DFT results

compound & space group & case & method & remark & result \\
\hline
Ba4Ti4Ge5O22 (1 0 0) & C2/m & - & DFT-r2SCAN & - & surface energy 1.07 J/m2 \\
TaPd2 intermetallic & I4/mmm & Va_Ta (q = 0) defect & DFT-r2SCAN & - & change of the net moment by a vacancy 0.00 μB \\
monoclinic LaVO4 & - & - & DFT-r2SCAN & - & mean surface energy of the equilibrium shape 0.63 J/m²; share of the equilibrium shape on its main form of face 46 %; flatness of the equilibrium shape 1.1; elongation of the equilibrium shape 1.49; sphericity of the equilibrium shape 0.88; formation energy of a 5 nm particle -3.202 eV per atom \\
calcium scandium germanide (CaScGe) & I4/mmm & - & DFT-r2SCAN & - & density 3.54 g/cm³; cohesive energy 4.06 eV/atom; states at Fermi level 0.393 per eV per atom \\
CaGe4O9 (1 1 0) & C2 & - & DFT-r2SCAN & may be polar & surface energy 1.22 J/m2 \\
Zr2Ni7 intermetallic & C2/m & temperature: 1600 & PET-MAD, by classical dynamics at 300 K & - & linear thermal expansion at 300 K in dynamics under a universal potential 11.4 10⁻⁶/K \\
TaVO4 & P2/c & (010) surface, sites: 1 & the study of adsorption in the RPA (on RPBE's orbitals and r2SCAN+rVV10's structures) & - & adsorption energy of H in the RPA 0.40 eV \\
lithium protactinium tantalum oxide (LiPa2TaO8) & P-42m & - & DFT-r2SCAN & - & density 8.89 g/cm³; energy above competing phases 61 meV/atom; cohesive energy 7.17 eV/atom \\